harmonic transition-state theory on rev-vdW-DF2 run on MoN(PF3)2* → MoN(PF3)* + PF3* on the Mo/N-terminated β-Mo2N(001) surface (remark: this method missed its lab check on barriers; a ligand is bound by another atom than usual; the barrier may be too low, as DFT didn't follow the whole path; an earlier saddle may be higher) finished: log10 of the reverse rate constant in s⁻¹ at 300 °C, per site at unit coverages = 4.6
HSE06 ΔSCF on r2SCAN+rVV10 geometries run on (2×2) adatom and rest-atom reconstruction of bare Si(111), surface Si atom (bonded to H and 3 Si; 1.2 Å below the adsorbate-free surface's top heavy atom) beside reacted HF (split into F (on Si) and H (on Si)), coverage 0.65 per nm² (remark: the real surface's full reconstruction is left out; other products may be lower) finished: BE(Si 2p3/2) relative to E_vac of the surface prior to adsorption (single-line experimental calibration) = 104.13 eV, Si 2p3/2 binding energy shift relative to the substrate peak = 0.03 eV